DFT results

the reaction CuH* + H* → Cu* + H2* on Al/Cu-terminated θ-CuAl2(101) | r2SCAN+rVV10//rev-vdW-DF2 (remark: this method puts whole depositions too far uphill) | reaction energy E<sub>rxn</sub>, non-interacting separate adsorbates: 0.56 eV
Ge(110) terminated with one H per outermost Ge atom, etch step (*Ge)(*GeH)GeCl2 + Cl2(g) → (*GeH)GeCl3 + *GeCl (Cl2 breaking the Ge-Ge back bond; once the site has reacted with 1 HCl), cell area 1.36 nm² | rev-vdW-DF2//r2SCAN+rVV10 (remark: not checked against measurements) | E(product) − E(separated reactants): -3.28 eV
amorphous SiO2 with 4.1 OH per nm², reaction O-H* + O-Al(OiPr)2* → (O)2Al(OiPr)* + iPrOH (later ligand exchange; following O-H* + Al(OiPr)3 → O-Al(OiPr)2* + iPrOH; the grafted Al is bonded to one O and one OH of the surface), 1.45 nm² cell | HSE06-D3(BJ)//r2SCAN+rVV10 (remark: not checked against measurements; one patch of a glass that a learned potential made) | E(separated products) − E(initial state): 1.72 eV | reaction energy to the separated products, at the best site found: 1.46 eV | energy change to the adsorbed products, before desorption: -0.19 eV | desorption energy of the gaseous byproduct: 1.91 eV
dissociation of adsorbed CH<sub>3</sub>CH<sub>2</sub>OH into adsorbed CH<sub>2</sub>CH<sub>2</sub>OH and H on Ir(111) at an EtCp precoverage of 1.9 nm⁻², A = 1.61 nm² | optB88-vdW//rev-vdW-DF2 (remark: not checked against measurements) | reaction energy E<sub>rxn</sub>, non-interacting separate adsorbates: 0.12 eV
Si(100)-2×1 with the dangling bond of every dimer atom saturated by one Cl, etch step (*Si)2(*SiCl)CCl → the surface without it + CCl2(g) (CCl2 leaving, with its neighbour's Cl; C in place of the reacting Si atom), in-plane cell area of 1.18 nm² | r2SCAN+rVV10 (remark: this method missed its lab check on desorption; for the first to leave a perfect terrace; other bonds change too) | net energy change of the reaction ending in isolated products: 7.42 eV
dissociation of adsorbed SiICH3 into SiCH3* and I* on Si-terminated Mo5Si3(110) | rev-vdW-DF2 (remark: not checked against measurements) | reaction energy E<sub>rxn</sub>, non-interacting separate adsorbates: -0.68 eV
hydroxylated (001) surface of anatase TiO<sub>2</sub>, bearing 4.7 terminal OH groups per square nanometre, reaction O-H* + SiH2(NEt2)2 → O-SiH2(NEt2)* + HNEt2 (first ligand exchange), surface supercell of 1.28 nm² | r2SCAN+rVV10 (remark: not checked against measurements) | reaction energy with both reactants and products at infinite separation: -1.09 eV | energy of reaction from isolated reactants to adsorbed products, before any product desorbs: -1.55 eV | desorption energy E<sub>des</sub> (gaseous product): 0.46 eV
bare (-111) surface of monoclinic HfO<sub>2</sub>, ligand transfer O* + WOF4 → O-WOF3* + F*, which hands F to a top Hf atom (originally bonded to 6 O), cell area 1.31 nm² | HSE06-D3(BJ)//r2SCAN+rVV10 (remark: not checked against measurements; the ligand ends on another atom) | reaction energy from the separated reactants to the product, at the best site found: -3.12 eV
the reaction tmm* → CH2C(CH)CH2* + H* on Al-terminated NiAl(100), tmm: trimethylenemethane | r2SCAN+rVV10//rev-vdW-DF2 (remark: not checked against measurements) | reaction energy E<sub>rxn</sub>, non-interacting separate adsorbates: -0.16 eV
CH<sub>2</sub>OH* → CHOH* + H* on the Mo/Si-terminated (110) surface of tetragonal MoSi<sub>2</sub> | optB88-vdW//rev-vdW-DF2 (remark: not checked against measurements) | reaction energy E<sub>rxn</sub>, non-interacting separate adsorbates: 0.26 eV
the reaction CH3CH2CH2* → CH3CHCH2* + H* on Hf/N-terminated HfN(100) | rev-vdW-DF2 (remark: not checked against measurements) | reaction energy E<sub>rxn</sub>, non-interacting separate adsorbates: 0.34 eV
hydroxylated MgO(111), with 13.1 bridging OH per nm², reaction O-H* + O-Mg(OH)* → (O)2Mg* + H2O (condensation; following O-H* + MgCp2 → O-Mg(C5H5)* + CpH and then O-Mg(C5H5)* + H2O → O-Mg(OH)* + CpH; the grafted Mg is bonded to one O and two OH of the surface), simulation cell of area 0.91 nm² | r2SCAN+rVV10 (remark: not checked against measurements; other bonds change too) | E(separated products) − E(initial state): 2.38 eV
cyclo[CH(SiH)CHCHCHCH]* + * → cyclo[CH(Si)CHCHCHCH]* + H* on Si/Ti-terminated TiSi<sub>2</sub>(131) in the C54 structure, Miller indices referred to axes with a < b < c | r2SCAN+rVV10//rev-vdW-DF2 (remark: not checked against measurements) | reaction energy E<sub>rxn</sub>, non-interacting separate adsorbates: 0.01 eV
H/InN(0001), with the reaction site excluded from the H coverage, reaction GaCl3(g) + NH2* → NH(GaCl2)* + HCl(g) (exchange with a surface group; the two bonds swap partners) at a surface In atom, 75% H coverage of the top-layer atoms, H bonded to a neighbouring In, lateral cell area 1.30 nm² | RPBE//r2SCAN+rVV10 (remark: not checked against measurements; other bonds change too; the surface rearranged as it relaxed) | reaction energy with both reactants and products at infinite separation: 0.41 eV | energy of reaction from isolated reactants to adsorbed products, before any product desorbs: 0.43 eV | desorption energy E<sub>des</sub> (gaseous product): -0.02 eV
HfSiO<sub>4</sub> in non-crystalline form, reaction Si-O + HCl → Si-Cl + H-O of one molecule with one Si-O bond, for one representative 1.62 Å Si–O bond, attacked Si coordinated by 4 O, leaving O by 2 Si, Si–O–Si angle 138° | r2SCAN+rVV10 (remark: this method missed its lab check on reaction energies; a learned potential made the glass; other bonds change too; the search is unsure in glasses with a metal; the attacked bond doesn't fully break) | Δ<sub>r</sub>E relative to the infinitely separated molecule and glass, negative if exoergic: 1.41 eV
reaction HCOOH* → HCO* + OH* on Ru(10-15) precovered with 2.4 Me-amd per nm², 1.69 nm² cell, Me-amd: N,N'-dimethylacetamidinate | RPBE//rev-vdW-DF2 (remark: not checked against measurements; an adsorbed state may be short-lived) | reaction energy E<sub>rxn</sub>, non-interacting separate adsorbates: 0.05 eV
α-AlF3(01-12) at its sixfold site, ligand transfer F* + AlCl(CH3)2 → Cl* + AlF(CH3)2, which hands Cl to a top Al atom (originally bonded to 6 F; already with 1 Cl in place of as many F), 1.92 nm² cell | ωB97M-V//r2SCAN+rVV10 (remark: not checked against measurements; the ligand ends on another atom) | energy of the separated products relative to the separated reactants: 0.09 eV
reaction Ni(dmap)2* → Ni(dmap)* + dmap* on Ni/Si-terminated NiSi(111) precovered with 13.0 Si per nm², 1.54 nm² cell, dmap: 1-dimethylamino-2-propoxide | optB88-vdW//rev-vdW-DF2 (remark: this method puts whole depositions too far uphill; the surface itself rearranges; the search may have missed a lower arrangement of the layer) | reaction energy E<sub>rxn</sub>, non-interacting separate adsorbates: -3.43 eV
SiF<sub>2</sub>CH<sub>3</sub>* → SiFCH<sub>3</sub>* + F* on Si/Ti-terminated Ti<sub>5</sub>Si<sub>3</sub>(0001) | RPBE//rev-vdW-DF2 (remark: not checked against measurements; the program warned about an electronic state) | reaction energy E<sub>rxn</sub>, non-interacting separate adsorbates: -0.48 eV
the reaction Mo((CH3)3CN)2* → Mo((CH3)3CN)* + (CH3)3CN* on Mo/N-terminated β-Mo2N(001) | r2SCAN+rVV10//rev-vdW-DF2 (remark: this method puts whole depositions too far uphill; the program warned about an electronic state) | reaction energy E<sub>rxn</sub>, non-interacting separate adsorbates: 1.44 eV
Si<sub>2</sub>N<sub>2</sub>O in non-crystalline form, reaction Si-O + CH3OH → Si-OCH3 + H-O of one molecule with one Si-O bond, for one 1.63 Å Si–O bond selected for low transition-state energy, attacked Si coordinated by 3 O and 1 N, leaving O by 2 Si, Si–O–Si angle 122° | r2SCAN+rVV10 (remark: this method missed its lab check on reaction energies; a learned potential made the glass; the attacked bond doesn't fully break) | Δ<sub>r</sub>E relative to the infinitely separated molecule and glass, negative if exoergic: -0.56 eV
hydroxyl-covered α-Al<sub>2</sub>O<sub>3</sub>(0001) surface bearing 15.3 bridging OH groups nm⁻², reaction O-H* + VCl4 → O-VCl3* + HCl (first ligand exchange), surface supercell of 1.37 nm² | r2SCAN+rVV10 (remark: not checked against measurements) | reaction energy ΔE, separated reactants → separated products, at the most favorable site found: -1.43 eV
GeSe in non-crystalline form, reaction Ge-Se + HF → Ge-F + H-Se of one molecule with one Ge-Se bond, one typical 2.4 Å bond, attacked Ge coordination: 2 Se + 2 Ge, leaving Se coordination: 2 Ge, angle at leaving Se: 96° | r2SCAN+rVV10 (remark: this method missed its lab check on reaction energies; a learned potential made the glass; the attacked bond doesn't fully break) | Δ<sub>r</sub>E relative to the infinitely separated molecule and glass, negative if exoergic: 0.59 eV
HCHO(ads) → HCO(ads) + H(ads) on Mo(110) at an I precoverage of 6.2 nm⁻², A = 1.12 nm² | optB88-vdW//rev-vdW-DF2 (remark: not checked against measurements) | reaction energy E<sub>rxn</sub>, non-interacting separate adsorbates: -0.49 eV